DFT results

At the r2SCAN meta-GGA level, Ga2InPd2La (No. 164) shows an average QTAIM charge of La of 1.54 e, an average QTAIM charge of Pd of -0.88 e, an average QTAIM charge of In of 0.47 e and an average QTAIM charge of Ga of -0.13 e.
At the r2SCAN+rVV10 level, MoNb4S10 (No. 160) shows a log-log slope of magnetic moment versus volume of 0.40 and a B of 38.8 GPa.
According to r2SCAN meta-GGA, In3ZrSc2 (No. 123) has a L* value of 74, a CIELAB a* (+ red, − green) of 1, a colour coordinate b* of -1 and a C* (CIELAB color) of 2.
According to r2SCAN meta-GGA, GaMoVC (No. 186) has a L* value of 74, a CIELAB a* (+ red, − green) of -2, a colour coordinate b* of -4 and a C* (CIELAB color) of 4.